First-principles data

With r²SCAN+D3(BJ), we obtain for PtPdTe₃S (P3m1) a mean density of states in a window of roughly ±0.2 eV centred on EF of 0.474 states/eV per atom.

Calculations on Ta₅Ru₃ intermetallic (Cmmm) with DFT (r2SCAN) yield a volume per atom of 16.1 A^3/atom.

With MACE-MPA-0 (machine-learned potential), we obtain for TaPd intermetallic (Pmma) a lowest zone-center optical phonon frequency (negative if imaginary) of 37.78 1/cm.

Calculations on the lutetium tantalum niobium selenide Lu₂TaNbSe₈ (P2) with DFT-PBEsol yield a volume per atom of 23.5 A^3/atom.

Calculations on magnesium gallium selenide (I4̄2m) with DFT (r2SCAN) yield a heat of formation of -0.92 eV per atom.

Calculations on AuPd2In3 (P4/mmm) with DFT-PBEsol yield a ρλ along the c-axis of 13.40 10⁻¹⁶ Ω m².

Calculations on ScIr₂In intermetallic (Fm3̄m) with PET-OMAD-S (machine-learned potential) yield a longitudinal wave velocity of the polycrystalline aggregate of 4.632 km/s, an aggregate shear-wave velocity VS of 2.458 km/s and an elastic Debye temperature θD of 322.9 K.

Calculations on the francium iron fluoride FrFeF₆ (R3̄m) with B3LYP (remark: without LO-TO splitting) yield a top zone-centre optical mode of 667 1/cm.

Calculations on ZrCu₂ intermetallic (P2₁/m) (on the lattice of ZrGe2) with DFT (r2SCAN) (remark: without LO-TO splitting) yield a top zone-centre optical mode of 219 1/cm.

Calculations on the strontium magnesium copper germanide SrMgCu₂Ge₂ (P3̄m1) with PBEsol+D3 yield a mean density of states in a window of roughly ±0.2 eV centred on EF of 0.409 states/eV per atom.

Calculations on WNi₃ intermetallic (Pm3̄n) with SevenNet-l3i5 (machine-learned potential) yield a relative energy E_rel (reference: I4/mmm structure) of 111.3 meV per atom.

With DFT-PBEsol, we obtain for AuCuAg intermetallic (P3m1) a volume per atom of 15.2 A^3/atom.

Calculations on the magnesium lanthanum nickel phosphide MgLaNi₂P₂ (P3̄m1) with DFT (r2SCAN) yield a volume per atom of 16.0 A^3/atom.

With revPBE0, we obtain for titanium orthosilicate (Cmmm) a theoretical minimum direct energy gap of 3.448 eV.

With hybrid DFT (HSE06), we obtain for In₃AlAs₂Sb₂ (Cmm2) (+0.5% uniaxial strain along [010]) a volume per atom of 30.2 A^3/atom.

With r²SCAN+SOC, we obtain for the tantalum niobium vanadium nitride Ta₂NbV₂N₅ (P3m1) a volume per atom of 9.9 A^3/atom.

With MACE-MPA-0 (machine-learned potential), we obtain for In₃Al₂P₂Bi₃ (R3m) a heat of formation of -0.01 eV per atom.

Calculations on the copper cadmium oxide Cu₂CdO₄ (I4₁/amd) with DFT-PBEsol (remark: without LO-TO splitting) yield a top zone-centre optical mode of 653 1/cm.

Calculations on ditantalum silicide (I4/mcm) (-1.5% biaxial strain in the (001) plane) with DFT-PBEsol yield a volume per atom of 15.6 A^3/atom.

With optPBE-vdW, we obtain for the lead hafnium selenide PbHfSe₃ (P1̄) (remark: doubtful: the gap is so narrow that the bands may be inverted) an electron effective mass m* of 0.31 m_e.

Calculations on Tl₂PBi (I4̄2d) (on the lattice of In2PBi) with DFT-PBEsol (remark: without LO-TO splitting) yield a top zone-centre optical mode of 296 1/cm.

Calculations on the indium gallium antimonide InGaSb₂ (P3m1) with AM05 yield a heat of formation of -0.09 eV per atom.

With MACE-MPA-0+D3(BJ) (machine-learned potential), we obtain for SrMg₂TeO₆ (R3̄) a heat of formation of -2.36 eV per atom.

With optB88-vdW, we obtain for the titanium indium gallium nitride Ti₆InGaN₂ (Fm3̄m) (remark: doubtful: the cell and its end members may not have kept one structure) a formation energy referenced to the Pm3̄m phases of Ti₃InN and Ti₃GaN of 7.429 meV per atom.